First-principles data

According to RPBE on r²SCAN geometries, dissolved Ge in Al3Sc (Pm-3m) (rich limits set by the pure elements or spontaneous vacancies, ignoring other compounds) (remark: the same calculation in r2SCAN missed its lab check) has an equilibrium activation energy of diffusion by Al vacancies, from its most stable site (Al-rich) of 2.15 eV and an equilibrium activation energy of diffusion by Al vacancies, from its most stable site (Sc-rich) of 1.57 eV. At the r²SCAN + Landauer transport level, the O-doped Σ13 (510)[001] symmetric tilt grain boundary of bcc Mo (interstitial impurity, 1.32 impurity atoms per nm²) (remark: this method missed its lab check on pure metals' clean boundaries; may not be converged) shows a specific resistance added to the clean boundary's of 0.115 fΩ m², a specific resistance of 0.703 fΩ m², a mean electron reflection probability of 46.4 % and a Landauer conductance per area of 0.6608 ×10¹⁵ S/m². According to DFT-LDA, Pca21-phase HfO$_2$ doped with 12.5% Al and 6.25% Ti (cation-site basis) and containing 3.12% compensating O vacancies (O-site basis) (stress-free, single Hf$_{26}$Al$_4$Ti$_2$O$_{62}$ special quasirandom structure, collective polarization reversal through the Pbcm intermediate with oxygen crossing the cation planes) (remark: not checked against measurements; the polar phase is strongly distorted) has a switching barrier of 156.4 meV per formula unit, an energy of the reversed state relative to the start, with the dopants left in place of 38.1 meV per formula unit and a spontaneous polarization (half the charge switched along c) of 81.3 μC/cm². According to B3LYP-D4/C-PCM, the aqueous cleavage of the Si-O bond of SiF3-OSiH3 (a cluster model of SiO2) by water (helped by H2PO4⁻) (3 further explicit waters, etchant at 1 mol/L, associative path) (remark: this method missed its lab check) has a Gibbs energy rise at 25 °C (between the two points that set ωB97M-V's barrier) of 54.9 kJ/mol. According to harmonic transition-state theory on rev-vdW-DF2, CH$_3$CH* + O* -> CH$_3$C* + OH* on Rh (211) (remark: this method missed its lab check on barriers) has a log10 of the forward rate constant in s⁻¹ (200 °C, per site at unit coverages) of 1.4, a log10 of the forward rate constant in s⁻¹ (300 °C, per site at unit coverages) of 3.4, a log10 of the forward rate constant in s⁻¹ (400 °C, per site at unit coverages) of 4.8 and a log10 of the backward rate constant in s⁻¹ (300 °C, per site at unit coverages) of -2.6. According to DFT (r2SCAN), an O atom (bonded to 3 In and 1 Ga; 2.92 Å from the defect) at interstitial H (charge +1; as a hydroxyl; nearest metals In at 2.5 Å, In at 2.7 Å, Ga at 2.7 Å, Ga at 2.9 Å and In at 3.1 Å) in amorphous-phase InGaZnO$_4$ (remark: not checked against measurements; a learned potential made the glass; without the cell's charged background, about 0.2 eV higher per unit of positive charge; with the core hole its sign may differ) has an initial-state O 1s binding-energy shift (relative to its element's mean in the defect-free film) of 0.32 eV and an initial-state O 1s binding-energy shift (relative to the same atom without the defect) of -0.05 eV. According to binary-encounter-Bethe (BEB) theory on Hartree-Fock orbitals with an ωB97M-V threshold, gaseous Ru(O2CH)2 (name: bis(formato)ruthenium) (remark: not checked against measurements; Hartree-Fock's electronic state may differ from DFT's) has a total electron-impact ionization cross section at 10 eV of 0.0536 Å², a total electron-impact ionization cross section at 12 eV of 0.168 Å², a total electron-impact ionization cross section at 15 eV of 0.991 Å², a total electron-impact ionization cross section at 20 eV of 3.17 Å², a total electron-impact ionization cross section at 30 eV of 7.25 Å² and a total electron-impact ionization cross section at 50 eV of 11.3 Å². According to r²SCAN + T-matrix and Boltzmann transport, the point defect Mg$_{i}$ in zinc-blende Ge$_{0.5}$Si$_{0.5}$ (ordered host, defect in charge state +2, excluding free-carrier scattering) (remark: this method missed its lab check on dopants that give free carriers; the real, disordered material conducts heat much less well) has a threshold defect concentration (lowering the lattice thermal conductivity at 300 K by 10%) of 1.7e+19 cm⁻³ and a threshold defect concentration (lowering the lattice thermal conductivity at 300 K by 50%) of 2.7e+20 cm⁻³. At the HSE06 ΔSCF on r²SCAN geometries level, the (O$_{i}$ + P$_{Ge}$) complex in Ge (at the measured lattice, charge +1, atom: O with 1 P at 1.57 Å and 1 Ge at 1.84 Å, part of the defect) (remark: such values missed their lab check; one k-point can split like atoms by about 0.3 eV) shows a core-level O 1s binding-energy shift (relative to interstitial O at charge 0) of 1.66 eV. According to DFT (r2SCAN), Si substituting for Co at the coincidence interface of Si-terminated CoSi2(111) with bcc Ta(110) (substituting on the most open Co site, one antisite atom per 1.22 nm², matched at 5:8 surface cells, rotated by 24.7°, Ta strained by 0.5% and -1.5%) (remark: not checked against measurements; an idealized interface, with no sites tried inside the Ta) has a segregation energy from a substitutional site in bulk CoSi2 (negative if bound) of -0.04 eV. At the hybrid DFT (HSE06) level, the (Vac$_{O}$ + In$_{Hf}$) complex in monoclinic HfO$_2$ (charge +2, spin 1/2, on the O site with 3 Hf at a mean 2.08 Å, about C1 symmetry, nucleus: Hf with 7 O at 2.04 to 2.26 Å, 4.56 Å from the atom with the most spin) shows a net spin on the atom (in its Voronoi cell) of 0.002 electrons, a net p spin on the atom (in its PAW sphere) of 0.001 electrons and a net d spin on the atom (in its PAW sphere) of 0.001 electrons. At the RPBE + Boltzmann transport with electron-phonon scattering level, cubic In1 Li2 Mg1 (Fm$\bar{3}$m) (remark: the same calculation in r2SCAN missed its lab check on Hall coefficients for a constant mean free path) shows an ordinary weak-field Hall coefficient at 295 K (negative if electron-like) of 1.15 ×10⁻¹⁰ m³/C and a phonon-limited Hall mobility at 295 K of 11 cm²/(V s). At the optB88-vdW//r²SCAN+rVV10 level, the reaction WCl5 → WCl5* (between the inhibitors) at a full inhibitor layer of bis(dimethylamino)dimethylsilane (bound by SiMe2(NMe2)2 → SiC4H12N* + C2H6N*; 1.3 per nm²) on bare W(110) (1.48 nm² cell) (remark: not checked against measurements; the adsorbed precursor is ionized, so this holds only at about one per cell; the top may be a constrained point on the way into the layer) shows an activation barrier (from the adsorbed state) of 0.36 eV. At the r²SCAN+rVV10 level, the reaction F* + SiF3* → SiF4 (ligand's removal by a reducing agent's fragment; following SiF4 → SiF3* + F*; the grafted Si is bonded to three Ru of the surface) on clean Ru(0001) (in-plane supercell area 1.01 nm²) (remark: not checked against measurements) shows an activation barrier of 0.32 eV and a reverse barrier (from the adsorbed products) of 0.12 eV. At the r²SCAN+rVV10 level, a surface Al atom (bonded to 6 Ni and 4 Al, and to N and Si of the adsorbate; level with the adsorbate-free surface's top heavy atom) beside reacted trisilylamine (split into H7NSi3 (on Al and Ni) and 2 × H (on Ni)) on clean (110)-oriented NiAl surface (coverage 1.08 × 10¹⁴ cm⁻²) (remark: other products may be lower) shows a shortest bond length Al-Ni of 2.44 Å, a longest bond length Al-Ni of 2.58 Å, a shortest bond length Al-Al of 2.85 Å, a longest bond length Al-Al of 2.97 Å, a bond length Al-N (to the adsorbate) of 2.10 Å and a bond length Al-Si (to the adsorbate) of 2.58 Å. According to hybrid DFT (HSE06), a Si vacancy with added H near the interface of SiO2 on Si(001) (model 3) (at a depth of 3.4 Å in the Si from interface 1) (remark: one site in one model; a nearby site is lower; a lower state of another sort isn't counted; includes a wider rearrangement of the stack; not checked against measurements) has a binding energy (positive if bound) relative to a free H atom (charge 0 before and after) of 2.66 eV, a binding energy (positive if bound) relative to a free H atom (Fermi level at the VBM of Si) of 3.10 eV and a binding energy (positive if bound) relative to a free H atom (Fermi level at mid-gap of Si) of 2.70 eV. At the HISS level, the point defect Zr$_{i}$ in Si (N↑ − N↓ equivalent to 3 μB at q = +1 and 2 μB at q = 0) (remark: the spin is unsure; such values missed their lab check) shows a vertical emission energy if radiative (electron capture at charge +1) of 0.21 eV, a vertical photoionization energy (electron release from charge 0) of 0.34 eV, a vertical emission energy if radiative (hole capture at charge 0) of 1.08 eV and a vertical photoionization energy (hole release from charge +1) of 1.20 eV. At the r²SCAN-D4//ωB97X-D3(BJ) level, the gas-phase ion-pair formation e⁻ + Ta(NtBu)(NMe2)2 → Ta(NMe2)2⁺ + NtBu⁻ + e⁻ (remark: not checked against measurements; a ground state's spin is unsure) shows a thermochemical threshold energy at 0 K of 11.17 eV. At the LAK on r²SCAN geometries level, a Ga atom (bonded to 5 O at 1.87 to 2.00 Å) in a-InGaZnO (In:Ga:Zn = 1:2:1) (melt-quench model no. 3, without defects) (remark: such values missed their lab check; a learned potential made the glass) shows a quadrupole coupling C_Q of ⁷¹Ga of -10.1 MHz. According to harmonic transition-state theory on rev-vdW-DF2, the reaction SiH3* → SiH2* + H* on Si-terminated C54-TiSi2(111) (remark: this method missed its lab check on barriers) has a log10 of the forward rate constant in s⁻¹ (200 °C) of 10.9, a log10 of the forward rate constant in s⁻¹ (300 °C) of 11.3, a log10 of the forward rate constant in s⁻¹ (400 °C) of 11.5 and a log10 of the backward rate constant in s⁻¹ (300 °C, per site at unit coverages) of 9.4. At the harmonic transition-state theory on rev-vdW-DF2 level, the reaction P2* → 2 P* on Si-terminated MnP-type RhSi(011) (axes b < a < c) (remark: this method missed its lab check on barriers) shows a log10 of the forward rate constant in s⁻¹ (200 °C) of 9.3, a log10 of the forward rate constant in s⁻¹ (300 °C) of 9.9, a log10 of the forward rate constant in s⁻¹ (400 °C) of 10.4 and a log10 of the backward rate constant in s⁻¹ (300 °C, per site at unit coverages) of 8.6. According to r²SCAN+rVV10, (cyclopentadienyl)tris(dimethylamido)hafnium adsorbed on a full inhibitor layer of aniline (bound by aniline → C6H6N* + ½ H2; 5.4 per nm²) on bare Cu(111) (1.48 nm² cell) (remark: not checked against measurements) has a molecular adsorption energy (negative if bound) of -0.64 eV. According to r²SCAN ΔSCF on r²SCAN+rVV10 geometries, a C atom (in C13H17HfO; bonded to 3 H and C; one of 2 alike) of the adsorbed product of the step N-H* + Hf(MeCp)2Me(OMe) → N-Hf(MeCp)2(OMe)* + CH4 on NH$_2$/NH-terminated β-Si$_3$N$_4$(0001) with 6.0 NH$_2$ nm⁻² and 6.0 NH nm⁻² (coverage 0.67 × 10¹⁴ cm⁻²) (remark: not checked against measurements; the product may have lower forms) has a core-level C 1s binding-energy shift (relative to C bonded to 3 H and C in gaseous Hf(MeCp)2Me(OMe)) of -0.71 eV, an initial-state part of the C 1s shift (relative to C bonded to 3 H and C in gaseous Hf(MeCp)2Me(OMe)) of 0.02 eV and a final-state (screening) part of the C 1s shift (relative to C bonded to 3 H and C in gaseous Hf(MeCp)2Me(OMe)) of -0.73 eV. At the DFT (r2SCAN) level, an O atom (bonded to 2 In and 1 Ga; 1.96 Å from the defect) at interstitial H (charge -1; as a hydroxyl; nearest metals Zn at 2.5 Å, In at 2.8 Å, In at 2.8 Å, Ga at 3.0 Å and Ga at 3.1 Å) in a-InGaZnO (In:Ga:Zn = 4:1:1) (remark: not checked against measurements; a learned potential made the glass; it may ionize in a larger cell; metals trap two of the electrons, and in HSE06 such forms are almost never as stable as charge +1; without the cell's charged background, about 0.2 eV higher per unit of positive charge; with the core hole its sign may differ) shows an initial-state O 1s binding-energy shift (relative to its element's mean in the defect-free film) of -0.31 eV and an initial-state O 1s binding-energy shift (relative to the same atom without the defect) of 0.13 eV. At the LAK on r²SCAN geometries level, a Zn atom (bonded to 5 O; 3.88 Å from the defect) at interstitial H (charge -1; as H on metal; nearest metals In at 1.7 Å, In at 2.1 Å, Zn at 2.9 Å, Ga at 3.0 Å and In at 3.1 Å) in a-InGaZnO (In:Ga:Zn = 4:2:3) (remark: such values missed their lab check; a learned potential made the glass; usually not the lowest form at this charge) shows a quadrupole coupling C_Q of ⁶⁷Zn of -10.3 MHz. According to r²SCAN-D4/SMD//B3LYP-D4, Si–Si bond scission by H$_2$F$_3$⁻ in water for the silicon model cluster Si(OH)$_3$–SiH$_3$ (explicit solvation by 3 further H2O, 1 mol dm⁻³ etchant, by an associative mechanism) (remark: this method missed its lab check; the change with temperature is unreliable) has a log10 of the Eyring rate per bond in s⁻¹ (80 °C, 1 mol/L of etchant) of 4.3. At the B2GP-PLYP-D3(BJ)//ωB97X-D3(BJ) level, the gas-phase dissociative ionization e⁻ + MoCp(NO) → MoCp + NO⁺ + 2 e⁻ (remark: not checked against measurements; a ground state's spin is unsure) shows a thermochemical threshold energy at 0 K of 12.59 eV. According to rev-vdW-DF2, AlI2 adsorbed on Al-terminated RuAl(100) precovered with 20.5 O per nm² (1.07 nm² cell) (remark: this method missed its lab check on clean surfaces; the surface itself rearranges; the layer rearranges into a lower form than its reference; may include a further rebuilding of the surface) has a formation energy (against Al(s), HI(g) and H2(g)) of -5.94 eV and a change in adsorption energy from the clean surface (positive if weaker) of -2.64 eV. At the HSE06 on r²SCAN+rVV10 geometries level, the planar-constrained layered hexagonal phase of AlN with 2.08% of the cations replaced by Zn and 2.08% of the anions by O (zero stress, one Al$_{47}$ZnN$_{47}$O special quasirandom structure (SQS)) (remark: this method missed its lab check) shows a theoretical band gap (counting any defect levels) of 4.7 eV. At the DFT (r2SCAN) level, an In atom (bonded to 5 O at 2.09 to 2.23 Å) in a-InGaZnO (In:Ga:Zn = 1:3:2) (melt-quench model no. 3, without defects) (remark: such values missed their lab check, which had only other elements; a learned potential made the glass) shows a quadrupole coupling C_Q of ¹¹⁵In of -118 MHz and a field-gradient asymmetry η of 0.09. At the ωB97M-V//ωB97X-D3(BJ) level, the gas-phase dissociation RuH2(CO)2⁺ (rearranged) → RuH2(CO) + CO⁺ (remark: not checked against measurements) shows a dissociation energy at 0 K of 7.85 eV. According to RPBE//rev-vdW-DF2, Ti(CH$_3$)Cl adsorbate on Al-terminated γ-TiAl (110) (remark: the same calculation in rev-vdW-DF2 missed its lab check; may include the slab's own magnetism) has a formation energy (against Ti(s), CH4(g), HCl(g) and H2(g)) of -1.27 eV.